Calculated properties

| Compound | Space group | System | Method | Remark | Result |
|---|---|---|---|---|---|
| CoIrZrMg | F-43m | - | DFT (LDA) | - | DOS near EF (about ±0.4 eV) 0.465 states/eV per atom |
| Hf6PtSn | Pm-3 | Cu substituting for Pt, 1 in 4 | DFT-r2SCAN | - | substitutional energy 2.54 eV |
| Al₅Ag₂Ni | R3m | - | DFT-HSE06 | doubtful: it includes the strain energy of another functional's geometry | formation energy from the elements -0.03 eV per atom |
| ScMnSi | P4/nmm | (100) surface, 9.4 Å film | mBEEF | doubtful | work function φ 3.90 eV |
| Ti₂ZrHf₃Ge₃ | Amm2 | - | DFT-r2SCAN | - | formation energy from the elements -0.72 eV per atom |
| In3Al2Sb5 | R3m | (11-20) surface, 9.0 Å film | TASK | - | electron affinity χ 3.42 eV |
| TaW4Mo4 | I4/mmm | (100) surface, 18.9 Å film | DFT-HSE06 | doubtful: it includes the strain energy of another functional's geometry | surface energy per unit area 4.12 J m⁻² |
| Cu2Sb-type AlMnGe | - | In_Ge center, 1 out of 8 | DFT (LDA) | - | DOS near EF (about ±0.4 eV) 0.448 states/eV per atom; spin polarization around the Fermi energy 3.61 %; total spin magnetic moment of the cell 17.53 Bohr magnetons; largest local magnetic moment (spin contribution) 2.422 Bohr magnetons |
| Ca₂CdAsBi | Cmc2₁ | (1 0 0) face, thickness t = 4.5 Å | DFT-HSE06 | - | VBM depth below vacuum 3.99 eV |
| TaHfS₂Se₂ | P-3m1 | - | optPBE-vdW | - | DOS near EF (about ±0.4 eV) 0.342 states/eV per atom |
| Mn3Pd7 | C2/m | (100) surface, 20.3 Å film | DFT (LDA) | not the ground state | work function φ 4.53 eV |
| BaZnTiSe4 | - | (100) film, about 12 Å thick (on the ordered crystal's own axes), with Te for the outermost Se | HISS | - | electron affinity χ 3.88 eV |
| NaNiO6I | P312 | (11-20) surface, 9.9 Å film | EV93 | - | net magnetization 0.11 Bohr magnetons per atom |
| AgSnBi | F-43m | Mg substituting for Ag, 1 in 8 | DFT-r2SCAN | - | substitutional energy -0.48 eV |
| Lu₃YS₃O₄ | Amm2 | - | MACE-MPA-0 (machine-learned potential) | - | Voigt–Reuss–Hill shear modulus 37.76 GPa; Hill-averaged Young's modulus 99.85 GPa; maximum phonon frequency at Γ (simulation cell) 503.9 cm-1; Y₄S₃O₄–Lu₄S₃O₄ mixing energy (Amm2 endmembers as reference) 4.477 meV atom⁻¹; νH 0.322; polycrystalline P-wave velocity 4.482 km s⁻¹ |
| Al₂Ca₂O₅ | Fmmm | In_Al center (4-fold site), 1 out of 8 | SG4 | - | substitutional energy 4.27 eV |